crystal	space group	theory	result
triclinic Ag₂PbRuCl₈	P1̄, triclinic	r²SCAN+rVV10	d_NN(Ru–Cl) 2.31 Å; d_NN(Ag–Cl) 2.55 Å; d_NN(Pb–Cl) 2.85 Å
trigonal CsFeIO₆	P312, trigonal	r2SCAN	maximum spin moment within an atomic sphere 3.12 Bohr magnetons